Calculated properties

Compound	Space group	Functional	Excess enthalpy over a mechanical mixture of F-43m InAs and F-43m InSb [meV atom⁻¹]
In4SbAs3	P-43m, #215	GGA-PBE	17.28